formula, system, method, remark, result
clean (110) facet of W, "reaction HfCl4 → HfCl3* + Cl* at a full inhibitor layer of butanoic acid (bound by nPrCOOH → C4H7O* + O* + ½ H2; 4.0 per nm²), 1.48 nm² supercell, gas pressure 10 Pa", transition-state theory on r2SCAN+rVV10, "not checked against measurements; a lower path may exist; from a constrained structure, not a true saddle; the inhibitors move aside, over an unknown barrier; the top may be a constrained point on the way into the layer; with estimated vibrations", log10 of the prefactor of the reaction from the adsorbed state in s⁻¹ (250 °C) 13.9
clean (111) facet of Cu, "reaction Ru(tmm)(CO)3 → Ru(tmm)(CO)2* + CO* (Ru(tmm)(CO)3 = tricarbonyl(trimethylenemethane)ruthenium) at a full inhibitor layer of benzenethiol (bound by PhSH → C6H5S* + ½ H2; 5.4 per nm²), less one molecule per cell,, 1.48 nm² supercell, gas pressure 10 Pa", transition-state theory on r2SCAN+rVV10, "not checked against measurements; a higher saddle may lie on the way; a lower path may exist; the inhibitors move aside, over an unknown barrier; with estimated vibrations", log10 of the prefactor of the reaction from the adsorbed state in s⁻¹ (250 °C) 12.6; log10 of the rate constant of the reaction from the adsorbed state in s⁻¹ (250 °C) -18.9
clean TiN(100), "reaction Y(MeCp)3 → Y(MeCp)2* + MeCp* (Y(MeCp)3 = tris(methylcyclopentadienyl)yttrium) at a full inhibitor layer of butanethiol (bound by BuSH → C4H9S* + ½ H2; 5.6 per nm²), 1.78 nm² supercell, gas pressure 10 Pa", transition-state theory on r2SCAN+rVV10, "not checked against measurements; a structure isn't fully relaxed; a surface atom is drawn up, over an unknown barrier; from a constrained structure, not a true saddle; its electronic state is in doubt; the reference layer relaxed to a lower form; with estimated vibrations", log10 of the prefactor of the reaction from the adsorbed state in s⁻¹ (250 °C) 12.0; log10 of the rate constant of the reaction from the adsorbed state in s⁻¹ (250 °C) -66.2
bare Ru(0001), "reaction HfCp(NMe2)3 → Hf(C5H5)(NMe2)2* + NMe2* (HfCp(NMe2)3 = (cyclopentadienyl)tris(dimethylamido)hafnium) at a full inhibitor layer of (dimethylamino)dimethyl(octyl)silane (bound by SiMe2(nOct)(NMe2) → SiC12H28N* + ½ H2; 1.9 per nm²), less one molecule per cell,, 1.57 nm² cell, gas at 10 Pa", transition-state theory on r2SCAN+rVV10, "not checked against measurements; the inhibitors move aside, over an unknown barrier; the reference layer relaxed to a lower form; with estimated vibrations", log10 of the prefactor of the reaction from the adsorbed state in s⁻¹ (250 °C) 8.4; log10 of the rate constant of the reaction from the adsorbed state in s⁻¹ (250 °C) -8.8
amorphous HfO2 with 6.7 OH per nm², "reaction [C4H9S]* + GaMe3 → Me* + [C4H9S]GaMe2 (GaMe3 = trimethylgallium) at a full inhibitor layer of butanethiol (bound by BuSH + OH* → C4H9S* + H2O; 3.3 per nm²), 1.19 nm² cell, gas at 10 Pa", transition-state theory on r2SCAN+rVV10, "not checked against measurements; from a constrained structure, not a true saddle; one patch of a glass that a learned potential made; the products lie above the transition state; with estimated vibrations", log10 of the prefactor of the reaction from the adsorbed state in s⁻¹ (250 °C) 13.1; log10 of the rate constant of the reaction from the adsorbed state in s⁻¹ (250 °C) 1.3